Simulation summary

amorphous InGaZnO4 of low density (5.24 g/cm³), Zn atom (bonded to 3 O; to 4 O without the defect; 1.62 Å from the defect) at an O vacancy (charge 0; the missing O was bonded to 1 Ga and 2 Zn; nearest metals Ga at 1.4 Å, Zn at 1.6 Å, Zn at 2.4 Å, Zn at 3.2 Å and In at 3.5 Å) by HSE06 on r²SCAN geometries (remark: such values missed their lab check; a learned potential made the glass) => ⁶⁷Zn NMR quadrupolar coupling parameter C_Q -13.6 MHz